{"formula": "Zr2Br5Cl3", "sg": "P1", "xc": "LDA", "energy relative to the composition-weighted average of ZrCl4 and ZrBr4 in their P2/c forms [meV atom⁻¹]": 2.633}